Calculated properties

Ag<sub>2</sub>SrZn<sub>5</sub> (Immm)
functional: r2SCAN
ΔE<sub>f</sub>: -0.1 eV per atom

Ba3Au4Sb2 (C2/m)
functional: r2SCAN+rVV10
number of electrons in occupied 5p states per Ba atom: 6.0
barycentre of the filled part of the Ba 5p band referenced to the Fermi energy: -13.56 eV
number of electrons in occupied 5d states per Au atom: 9.8
barycentre of the filled part of the Au 5d band referenced to the Fermi energy: -4.26 eV
number of electrons in occupied 5s states per Sb atom: 1.8
barycentre of the filled part of the Sb 5s band referenced to the Fermi energy: -9.06 eV

Pb8Zn(BO3)6 (R-3)
functional: r2SCAN
B/G: 3.65
longitudinal acoustic velocity: 3.02 km s⁻¹
transverse elastic wave velocity v<sub>t</sub>: 1.35 km s⁻¹
average sound velocity: 1.53 km s⁻¹
Debye temperature: 186 K
minimum lattice contribution to the thermal conductivity: 0.53 W/m·K

CP<sub>2</sub>Ta<sub>4</sub> (P-62m)
functional: r2SCAN
bare intraband plasma frequency ħω_p: 3.12 eV
minimum principal-axis bare plasma energy ħω_p,min: 2.83 eV
lowest plasmon energy: 22.29 eV
percentage of solar radiation absorbed by an opaque slab: 42 %
fraction of daylight transmitted by a 10-nm-thick film: 20 %
spectral extent of optical hyperbolicity: 0.00 eV

Sc3Cu4Ge2Si2 (Immm)
functional: r2SCAN
3d-projected local density of states at the Fermi level per eV per scandium atom: 0.39
3d-projected local density of states at the Fermi level per eV per copper atom: 0.074
4s-projected local density of states at the Fermi level per eV per germanium atom: 0.014
4p-projected local density of states at the Fermi level per eV per germanium atom: 0.22
3p-projected local density of states at the Fermi level per eV per silicon atom: 0.082

NH<sub>4</sub>NaMnP<sub>2</sub>O<sub>7</sub>·3H<sub>2</sub>O (Cc)
functional: r2SCAN+U
hole eff. mass (c direction): 8.3 mₑ

Ba2LaZrO6 (C2/m)
functional: r2SCAN
number of electrons in occupied 5p states per Ba atom: 5.9
barycentre of the filled part of the Ba 5p band referenced to the Fermi energy: -10.60 eV
number of electrons in occupied 5d states per La atom: 1.3
barycentre of the filled part of the La 5d band referenced to the Fermi energy: -2.01 eV
number of electrons in occupied 4f states per La atom: 0.3
barycentre of the filled part of the La 4f band referenced to the Fermi energy: -1.03 eV

Sr2Rh6As5 (I4/mmm)
functional: r2SCAN
real relative permittivity (n² − k²) at 633 nm: 1.7
imaginary relative permittivity (2nk) at 633 nm: 16

In<sub>8</sub>PtY<sub>2</sub> (P4/mmm)
functional: r2SCAN
spectral extent of optical hyperbolicity: 0.00 eV
mean ε2 over 800–2500 nm (interband only, no Drude term): 42

Ca<sub>5</sub>MgZn<sub>6</sub> (Immm)
functional: r2SCAN
volume-specific absorption cross-section σ<sub>abs</sub>/V of a small sphere in H₂O (400–700 nm): 29 μm²/μm³
volume-specific absorption cross-section σ<sub>abs</sub>/V of a small sphere in H₂O (700–1350 nm): 4.8 μm²/μm³

K<sub>4</sub>Mg<sub>2</sub>PbSn (Amm2)
functional: r2SCAN
ΔE<sub>f</sub>: -0.2 eV per atom

C<sub>8</sub>H<sub>8</sub>BrN<sub>3</sub>O<sub>2</sub>S (P-1)
functional: r2SCAN+rVV10
electric field gradient V<sub>zz</sub> at S: 22.1 ×10²¹ V/m²
sulfur electric field gradient (EFG) asymmetry parameter: 0.37
magnitude of C<sub>Q</sub>(S): 37.1 MHz
highest-frequency S NQR line: 18.9 MHz
electric field gradient V<sub>zz</sub> at Br: 75.2 ×10²¹ V/m²
bromine electric field gradient (EFG) asymmetry parameter: 0.07

Al<sub>2</sub>Cu<sub>3</sub>Pd (C2/m)
functional: r2SCAN
electric field gradient V<sub>zz</sub> at Pd: -3.65 ×10²¹ V/m²
palladium electric field gradient (EFG) asymmetry parameter: 0.89
magnitude of C<sub>Q</sub>(Pd): 58.2 MHz
highest-frequency Pd NQR line: 15.7 MHz

C<sub>7</sub>H<sub>8</sub>MnO<sub>7</sub> (P3<sub>2</sub>21)
functional: r2SCAN+rVV10
electron density-of-states effective mass: 17 mₑ
300 K effective density of conduction-band states N<sub>C</sub>: 1.7e+21 per cm³
energy separation to the next conduction band of the same spin: 0.00 eV
hole effective mass m<sub>h</sub>*: 15 mₑ
m*<sub>DOS</sub>,h: 9.6 mₑ
effective density of states in the valence band at 300 K: 7.5e+20 per cm³

Cl<sub>7</sub>CsGe<sub>2</sub>Rb<sub>2</sub> (C2/m)
functional: r2SCAN+rVV10
magnitude of C<sub>Q</sub>(Rb): 6.00 MHz
highest-frequency Rb NQR line: 3.00 MHz
electric field gradient V<sub>zz</sub> at Ge: -4.09 ×10²¹ V/m²
germanium electric field gradient (EFG) asymmetry parameter: 0.56
magnitude of C<sub>Q</sub>(Ge): 19.4 MHz
highest-frequency Ge NQR line: 3.15 MHz

Ge<sub>2</sub>PSc<sub>6</sub>Se<sub>3</sub> (C2/m)
functional: r2SCAN
elastic constant C<sub>11</sub>: 182 GPa
elastic constant C<sub>12</sub>: 35.3 GPa
elastic constant C<sub>13</sub>: 37.6 GPa
elastic constant C<sub>22</sub>: 157 GPa
elastic constant C<sub>23</sub>: 63.6 GPa
elastic constant C<sub>33</sub>: 155 GPa

Co5AuS8 (F-43m)
functional: r2SCAN
total m<sub>s</sub> (with SOC): 2.01 μB per formula unit

Cu<sub>6</sub>ScZn<sub>6</sub> (Immm)
functional: r2SCAN
CIELAB lightness L*: 86
a*: 2
CIE 1976 b* coordinate: 13
C* (CIELAB color): 13

CoFe<sub>6</sub>Pd<sub>12</sub> (R-3)
functional: r2SCAN
magnetisation μ<sub>0M</sub>: 1.10 T
degree of spin polarisation at the Fermi energy: -57 %

Pd4Cu3Te (Fmmm)
functional: r2SCAN
reflectance at 450 nm: 51 %
reflectance at 550 nm: 60 %
reflectance at 633 nm: 62 %
reflectance at 650 nm: 63 %

Y2Rh3PtSi4 (P-4m2)
functional: r2SCAN
ρλ figure of merit along the worst transport axis: 42.4 ×10⁻¹⁶ Ω m²

AsPSc<sub>3</sub> (Pmmn)
functional: r2SCAN
number of electrons in occupied 3d states per Sc atom: 1.9
barycentre of the filled part of the Sc 3d band referenced to the Fermi energy: -2.16 eV
number of electrons in occupied 4s states per As atom: 1.6
barycentre of the filled part of the As 4s band referenced to the Fermi energy: -11.42 eV
number of electrons in occupied 4p states per As atom: 4.1
barycentre of the filled part of the As 4p band referenced to the Fermi energy: -3.40 eV

Bi<sub>2</sub>NbO<sub>6</sub>Tl (R3)
functional: r2SCAN
ΔE<sub>f</sub>: -1.7 eV per atom

AlAu<sub>2</sub>BaMg (I-4m2)
functional: r2SCAN
spectral position of the reflectivity minimum: 460 nm
reflectance at the dip: 58 %